Simulation summary

formula & symmetry & case & method & wavenumber of the lowest-lying optical phonon at the Brillouin zone centre (negative if imaginary) [cm⁻¹] \\
\hline
chalcopyrite ZnSnAs2 & I-42d & -2.4% uniaxial strain along [001], other dimensions held & DFT-HSE06 & 63.64 \\